r2SCAN+D3(BJ) predicts that Ta substituting for Ti in Ti3Rh2In3 (P-62m) (1 in 9) has a substitution energy of 1.03 eV.
DFT-PBEsol gives a nickel dopant on a tin site in hexagonal Ti3Sn (site fraction 1/6) a substitution energy of 1.45 eV.
DFT-r2SCAN gives Br substituting for Te in CuInSTe (Cc) (1 in 8) a substitution energy of 0.44 eV.
DFT-r2SCAN predicts that a chlorine dopant on a selenium site in ordered InTe0.5Se0.5 (R-3m) (site fraction 1/7) has a substitution energy of -0.27 eV.
PET-MAD-S 1.6 (machine-learned potential) predicts that a zirconium dopant on a niobium site (site 3 of 3) in Ta7Nb5 (Cmmm) (site fraction 1/10) has a substitution energy of 0.29 eV.
DFT-r2SCAN gives Zn substituting for In in InBiO4 (P2/c) (1 in 4) a substitution energy of 2.95 eV.
DFT-PBEsol predicts that a platinum dopant on a rhodium site (site 1 of 2) in Ti6Rh7Al16 (Fm-3m) (site fraction 1/7) has a substitution energy of -0.46 eV.
DFT-r2SCAN predicts that a silver dopant on a bismuth site (next to 6 Cu) in AuCu5Sn4Bi2 (P3m1) (site fraction 1/6) has a substitution energy of 0.27 eV.
PET-OMat-S (machine-learned potential) gives Bi substituting for Te (next to 4 Zn) in MgCdZn2Te4 (P3m1) (1 in 16) a substitution energy of 1.60 eV.
DFT (LDA) predicts that a manganese dopant on a silver site (site 1 of 3) in Ag2SnSe3 (Fdd2) (site fraction 1/8) (remark: doubtful: it includes the strain energy of another functional's geometry) has a substitution energy of 0.14 eV.
DFT-PBEsol predicts that Se substituting for O (site 1 of 3) in a sheet of AsO2 (1 in 16) has a substitution energy of 1.78 eV.
DFT (LDA) predicts that Ga substituting for Al in Al2AsSb (I-42d) (1 in 20) (remark: doubtful: it includes the strain energy of another functional's geometry) has a substitution energy of 0.20 eV.